Compound & Space group & Case & Functional & Remark & Result \\
\hline
hydroxylated α-cristobalite SiO$_{2}$(101) (single silanols, 4.9 OH/nm²) & - & band of the antisymmetric Mo-Cl stretch of Cl bonded to Mo (one mode per cell) at the reacting site after the step O-MoCl4* + H2O + H2O → O-MoCl3(OH)* + HCl + H2O (earlier: MoCl5 binds at O-H and loses Cl as HCl), 1.6 nm² supercell & r2SCAN+rVV10 & the product may have lower forms & bond length averaged over the stretching bonds 2.312 angstrom; axial component of the bond's Cartesian interatomic force constant 9.9 eV/Å² \\
N$_{2}$H$_{4}$ on hydroxylated anatase TiO$_{2}$(001) with 4.7 terminal OH per nm² & - & molecular adsorption, coverage 0.78 nm⁻² & rev-vdW-DF2//r2SCAN+rVV10 & not checked against measurements; the real surface's reconstruction is left out & adsorption energy E$_{ads}$ (negative = exothermic) -0.96 eV \\
otherwise H-passivated Si(001)-2×1 surface & - & reaction SnH4(g) → SnH3* + H* (dissociative adsorption; SnH3 goes to the Ge atom and H to the Si atom) at the two atoms of one dimer (bare Si and bare Ge), surface cell area 2.36 nm² & ωB97M-V//r2SCAN+rVV10 & r2SCAN+rVV10 missed its lab check on barriers & E$_{a}$ from the adsorbed state 0.14 eV; saddle-point energy relative to the separated reactants -0.59 eV; ΔE‡_rev 2.03 eV; E$_{a}$,overall (largest energy increase from any state to a later one) 0.14 eV \\
N on O's site in amorphous In-Ga oxide (In:Ga = 3:1) & - & mean over sites & HISS & a learned potential made the glass; not checked against measurements, and a related check on crystals missed; the sites that gave a value needn't be typical & reaction energy for filling the oxygen vacancy with ½N$_{2}$ (charge state 0 → -1, Fermi level at the CBM, negative if favorable) -0.22 eV \\
GaN (wurtzite), Be content 12.5% and Si content 12.5% of cation sites & - & zero stress, one Ga$_{36}$Be$_{6}$Si$_{6}$N$_{48}$ special quasirandom structure (SQS) & r2SCAN+rVV10 & - & mass density ρ 5.580 g/cm^3; ω$_{eff}$,⊥ of the polar phonons (⊥ c) 572 cm-1; effective frequency of polar phonons polarized along c 538 cm-1 \\
GaMe3 adsorbed on bare α-MoO3(010) & - & molecular adsorption, coverage 0.77 nm⁻² & r2SCAN+rVV10 & not checked against measurements; the gap nearly closes, so it's sensitive to the cell and method; at best metastable, as a reacted form is lower in r2SCAN+rVV10 & adsorption energy E$_{ads}$ (negative = exothermic) -0.56 eV \\
a free-standing (110) film of 4 cation layers cut from non-polar orthorhombic (Pbcn) HfO2 & - & indexed on a 4.9 × 5.7 × 5.2 Å cell, with 2 H2O taken up on each face per 39 Å² cell & LDA on r2SCAN+rVV10 geometries & not checked against measurements & relative energy (references: bulk monoclinic P21/c and free H$_{2}$O, 0 K) 128.5 meV per cation; energy of the parent bulk crystal relative to the bulk monoclinic (P21/c) phase 184.9 meV per cation \\
fluorosilicate glass (SiOF) with 7% F (modelled as Si36F8O68) & - & reaction Si-O + NH3 → Si-NH2 + H-O of one molecule with one Si-O bond, at one 1.62 Å bond picked as typical, with the attacked Si bonded to 4 O, and the leaving O to 2 Si at an angle of 141° to the bond & PBE0-D3(BJ) on r2SCAN+rVV10 geometries & barely checked against measurements; the glass is a bond-switching model; probably about 0.2 eV too low, to judge by coupled cluster on molecules & E$_{TS}$ (vs. free gas + empty glass) 1.50 eV; energy barrier relative to the most stable pre-reaction complex at the bond 1.90 eV \\
Rh$_{2}$Si & Pnma, orthorhombic & (101)-oriented single crystal, current direction [010], completely diffuse boundary scattering at the surfaces & r2SCAN + a Boltzmann size-effect model & not checked against measurements; its bulk resistivity comes from a calculation that missed its lab check & film resistivity ρ at t = 5 nm, T = 295 K 82.6 uOhm cm; film resistivity ρ at t = 10 nm, T = 295 K 72.6 uOhm cm; film resistivity ρ at t = 20 nm, T = 295 K 67.8 uOhm cm \\
RhAl & Pm-3m & free-standing 1.05 nm thick (110) film, 5 atomic layers, 300 K, current along [001] & PBEsol + non-self-consistent spin-orbit coupling on rescaled r2SCAN geometries & not checked against measurements & ballistic electrical conductance per unit width with a rigid -0.2 eV shift of the Fermi level 9.44 G₀/nm; ballistic electrical conductance per unit width with a rigid -0.1 eV shift of the Fermi level 9.16 G₀/nm; ballistic electrical conductance per unit width with a rigid +0.1 eV shift of the Fermi level 9.16 G₀/nm; ballistic electrical conductance per unit width with a rigid +0.2 eV shift of the Fermi level 9.14 G₀/nm \\
single boron atom substituted into the molybdenum lattice 4.4 Å beneath the (110) face & - & - & r2SCAN+rVV10 on rescaled rev-vdW-DF2 geometries & the same calculation in rev-vdW-DF2 missed its lab check on pure metals & substitutional impurity formation energy (μ_B set by gaseous BH$_{3}$ minus 3/2 H$_{2}$, μ_Mo by bulk solid Mo) 1.04 eV \\
bare W(110) & - & reaction SiPh(OMe)3 → C9H13O3Si* + H* (by C-H scission; SiPh(OMe)3 = trimethoxy(phenyl)silane), 1.13 nm² cell & optB88-vdW//r2SCAN+rVV10 & r2SCAN+rVV10 missed its lab check on barriers; crowded by its periodic images & activation barrier relative to the adsorbed state 0.91 eV; E$_{TS}$ − E(separated reactants) -2.85 eV \\
(42-61) twin interface in Ru (hcp) & - & - & r2SCAN & not checked against measurements & work of separation (W$_{sep}$) 5.04 J/m² \\
GaEt3 adsorbed on bare monoclinic ZrO2(-111) & - & molecular adsorption, coverage 0.75 nm⁻² & RPBE-D3//r2SCAN+rVV10 & not checked against measurements & adsorption energy E$_{ads}$ (negative = exothermic) -1.44 eV \\
H-terminated Si(110) (one H per top-layer Si atom) & - & reaction AsH3 → AsH2* + H* (opening one of the surface's Si-Si bonds), in-plane cell area 1.25 nm², pressure of the gas 10 Pa & transition-state theory on r2SCAN+rVV10 & this method missed its lab check on sticking probabilities; the product can fall back, so it assumes a further step that takes 1 s; with estimated vibrations & common logarithm of the net per-site reaction rate in s⁻¹ at 150 °C, competition from other reactions ignored -23.0; common logarithm of the net per-site reaction rate in s⁻¹ at 250 °C, competition from other reactions ignored -18.3; common logarithm of the net per-site reaction rate in s⁻¹ at 350 °C, competition from other reactions ignored -15.1; common logarithm of the net per-site reaction rate in s⁻¹ at 450 °C, competition from other reactions ignored -13.5 \\
GeSi$_{3}$ & P-4m2, tetragonal & Ni$_\text{i}$, alloy with an ordered atomic arrangement & r2SCAN with HSE06 band edges & a lower state may be missing; a further charge may be stable; this method missed its lab check & stable dopant charge state q (the only one) 0.00 e \\
θ-CuAl$_{2}$ (112)[1-10] STGB containing Mn substituted for Cu & - & areal solute density 1.21 atoms/nm² & LDA + Landauer transport & the same calculation in r2SCAN missed its lab check on pure metals' clean boundaries; may include another fault beside the boundary; a lower structure may exist; the functionals differ widely on the added resistance; what a magnetic solute adds depends strongly on the functional; the functionals differ on the solute's moment; may not be converged; its magnetic state is unsure & AR_↑ 1.49 fΩ m²; spin-down channel area-specific resistance 1.49 fΩ m² \\
the gas-phase reaction [ZnMe(OMe)]2 → 2 ZnMe(OMe) & - & - & a collision-limit estimate on ωB97M(2)//PBE0-D3(BJ) & not checked against measurements & upper limit of log10 k∞ (k∞ in s⁻¹) at 200 °C 0.6; upper limit of log10 k∞ (k∞ in s⁻¹) at 300 °C 3.6; upper limit of log10 k∞ (k∞ in s⁻¹) at 400 °C 5.8 \\
TiN (titanium mononitride) & Fm-3m, cubic & under uniaxial tension along [221], all other stress components relaxed & PBEsol & past the first instability in r2SCAN & true stress σ at a tensile strain of 15% 50.6 GPa; true stress σ at a tensile strain of 17.5% 54.6 GPa; true stress σ at a tensile strain of 20% 57.4 GPa; true stress σ at a tensile strain of 22.5% 59.6 GPa; true stress σ at a tensile strain of 25% 61.2 GPa; true stress σ at a tensile strain of 27.5% 62.3 GPa \\
reaction H$_{2}$O$_{2}$ + Si(OH)(GeH$_{3}$)(SiH$_{3}$)$_{2}$ → H$_{2}$O + Si(OH)(SiH$_{3}$)$_{2}$(OGeH$_{3}$) in aqueous solution & - & non-ionized species at 1 mol·L⁻¹ in pure water, solvent not modeled explicitly & LC-ωPBE-D3(BJ)/SMD//B3LYP-D4 & checked against only a few measurements & free-energy change ΔG from reactants to products at 25 °C -437.7 kJ mol⁻¹ \\
YAl$_{3}$N$_{4}$ & Cm, monoclinic & H$_\text{i}$, alloy with an ordered atomic arrangement & DD-RSH-CAM & - & nearest-neighbor H-N distance (charge state +1) 1.01 angstrom; nearest-neighbor H-Al distance (charge state -1) 1.77 angstrom \\
cleavage of the Ge–H bond in the SiGe cluster model GeH$_{2}$(SiH$_{3}$)–H by HF in aqueous solution & - & 3 extra explicit H2O, [etchant] = 1 M, direct route, no adduct & B3LYP-D4/C-PCM & this method missed its lab check; ωB97M-V's barriers for Ge and SiGe are far above those from measured etch rates & ΔG(lower → upper point) at T = 25 °C using the barrier-determining pair from ωB97M-V 145.6 kJ mol⁻¹ \\
F/RuAl(110), CsCl-type substrate, F coverage of 8.0 atoms/nm² after random deposition and anneal & - & averaged over 2 configurations, surface cell area 101 Å² & r2SCAN & not checked against measurements & k∥-conserving fraction of electron reflection 0.46; fraction of electrons undergoing interband reflection 0.42 \\
NiAl & Pm-3m & step along [011] on the Al-ended (100) surface, unreconstructed, one layer high, from the vicinal (3 -1 1) surface with terraces 6.1 Å wide, third lowest-energy edge termination in PBEsol at midway chemical potentials, whose least coordinated atom is Al with 4 neighbours, with 1 more Al atom per period than the crystal and its terraces would have & PBEsol & - & reduction in step energy per period due to relaxation 78 meV; additional missing neighbours per period along the step compared with the terraces (within 2.98 Å) 12; translational period parallel to the ledge 4.05 angstrom; step height 2.86 angstrom \\
conversion of Al(CH$_{3}$CH(CH$_{2}$)CH$_{3}$)3* and ScCl$_{3}$* into Al(CH$_{3}$CH(CH$_{2}$)CH$_{3}$)3Cl* and ScCl$_{2}$* on aluminum/scandium-terminated Al$_{3}$Sc(111) & - & - & harmonic transition-state theory on r2SCAN+rVV10//rev-vdW-DF2 & the same calculation in rev-vdW-DF2 missed its lab check on barriers; only an estimate, as no saddle converged & common logarithm of the rate constant of the forward reaction in s⁻¹ per site, at 200 °C and unit coverages 0.1; common logarithm of the rate constant of the forward reaction in s⁻¹ per site, at 300 °C and unit coverages 2.2; common logarithm of the rate constant of the forward reaction in s⁻¹ per site, at 400 °C and unit coverages 3.6; log10 of the reverse reaction rate per site in s⁻¹ at unit coverages and 300 °C 12.2 \\
an isolated pair of neutral H and Xe atoms & - & lowest electronic state found & scalar-relativistic r2SCAN & - & E$_{HOMO}$ at R = 1.2 Å -1.95 eV; E$_{HOMO}$ at R = 1.3 Å -2.16 eV; E$_{HOMO}$ at R = 1.4 Å -2.46 eV; E$_{HOMO}$ at R = 1.5 Å -2.85 eV; E$_{HOMO}$ at R = 1.6 Å -3.29 eV; E$_{HOMO}$ at R = 1.8 Å -4.22 eV \\
hydroxylated ZnO (wurtzite) (0001), 5.6 bridging OH/nm^2 & - & reaction O-H* + ZrCp(NMe2)3 → O-Zr(C5H5)(NMe2)2* + HNMe2 (first ligand exchange), surface cell area 1.08 nm² & rev-vdW-DF2//r2SCAN+rVV10 & not checked against measurements; the polar slab has an unscreened field & reactant adsorption energy (negative if bound) -1.93 eV; E$_{rxn}$ at the most stable site found (separated products vs. separated reactants) -2.80 eV \\
amorphous Ga2O3 & - & O atom (neighbours Ga at 1.84 Å (which has 4 O), Ga at 1.88 Å (5 O), Ga at 1.95 Å (3 O); 3.14 Å from the defect) at an O vacancy holding one H (charge -1; as H on metal; the missing O was bonded to 3 Ga; nearest metals Ga at 1.6 Å, Ga at 1.6 Å, Ga at 2.1 Å, Ga at 3.3 Å and Ga at 3.4 Å) & r2SCAN & such values missed their lab check; a learned potential made the glass; metals trap two of the electrons, and in HSE06 such forms are almost never as stable as charge +1 & C_Q(¹⁷O) 5.66 MHz; η (EFG) 0.53 \\
vapor-phase elimination of atomic F from PbOF to give PbO & - & - & B2GP-PLYP-D3(BJ)//ωB97X-D3(BJ) & not checked against measurements & bond dissociation energy (BDE) at 0 K 2.51 eV \\
adsorbed Ti(CH$_{3}$NCH$_{2}$) on the Al-terminated γ-TiAl(110) surface & - & - & r2SCAN+rVV10//rev-vdW-DF2 & the same calculation in rev-vdW-DF2 missed its lab check; the slab's lower magnetic state isn't used & E$_{f}$ (vs. Ti(s), CH$_{4}$(g), NH$_{3}$(g), H$_{2}$(g)) 1.29 eV \\
rutile TiO2 with 1 Mg for Ti and 1 O vacancy in 8 formula units & - & lowest arrangement found, (110) film at -2% biaxial strain, space group Cm, the ideal rutile cell's axes a ≤ b & PBEsol on r2SCAN+rVV10 geometries & not checked against measurements; for one orientation of the dopants & mean Z*$_{aa}$(Mg) 2.33 e; average Born effective charge of Mg along the b axis 2.33 e; mean Mg Born charge Z* parallel to the c axis 2.34 e; mean Z*$_{aa}$(Ti) 5.40 e; average Born effective charge of Ti along the b axis 5.40 e; mean Ti Born charge Z* parallel to the c axis 6.31 e \\
c-boron nitride & - & Co$_\text{B}$, lowest formation energy configuration for each q & DD-r2SCAN & not checked against measurements & algebraically smallest eigenvalue of P$_{ij}$, the elastic dipole tensor, in the +1 charge state with E$_{F}$ at the valence-band edge (positive if the crystal expands) 15.4 eV; second-largest principal value of the elastic dipole tensor P$_{ij}$ at q = +1 with the Fermi level at the valence band edge (positive sign for expansion) 15.8 eV; largest principal elastic dipole component, q = +1, Fermi level referenced to and set at the VBM (positive sign for lattice dilation) 27.2 eV \\